DFT results

| crystal | space group | system | functional | remark | result |
|---|---|---|---|---|---|
| La2PtGe3 | Pmm2 | Lu substituting for La (next to 10 Ge and 2 Pt), 1 in 8 | HSE06 | - | density of states within about 0.4 eV of the Fermi level 0.342 states/eV per atom |
| monoclinic W2NiP3 | C2/m | - | PBEsol | - | volume 14 Å³/atom |
| BaMnIrAs2 | I-4m2 | (100) surface, 3.9 Å film | r2SCAN | not the ground state | net moment 0.9 μB/atom |
| WSTe | - | neutral S vacancy (V_S) in a sheet, 36-atom cell | PBEsol | - | ionization energy 5.0 eV |
| Hf3TiSe8 | P2/m | - | r2SCAN+D3(BJ)-ATM | doubtful: it includes the strain energy of another functional's geometry | energy of formation -1.5 eV/atom |
| TiWMoAl | F-43m | (110) surface, 6.6 Å film | r2SCAN+SOC | - | surface energy 2.4 J/m2 |
| rhombohedral Cd4Se3Te(11-20) surface | R3m | 10.9 Å film | PBEsol | - | electron affinity 4.4 eV |
| trigonal Ga5Al3N5P3 | P3m1 | In replacing Ga (In_Ga) (site 4 of 5), 1 in 15 | r2SCAN | - | density of states within about 0.4 eV of the Fermi level 0.055 states/eV per atom |